Computed values

compound  space group  method  density of states within about 0.2 eV of the Fermi level [states/eV per atom]
Y3ScAg2  P4/mmm, no. 123  HSE  0.799